Simulation summary

formula & symmetry & case & functional & result \\
\hline
lanthanum bismuth aluminum oxide LaBiAl$_2$O$_6$ & R3 & +2% biaxial strain parallel to (0001) & r2SCAN & cell volume per atom 11.3 Å³ per atom \\
Cd$_2$Zn$_3$S$_4$Se & Imm2 & - & HSE06 & calculated electronic band gap 2.35 eV \\
ordered MgS$_{0.2}$Se$_{0.8}$ & Immm & P = 8 GPa & r2SCAN & cell volume per atom 18.0 Å³ per atom \\
Au-Cu-In compound AuCuIn$_4$ & P4/mmm & - & OFR2 & E$_{form}$ -0.18 eV atom⁻¹ \\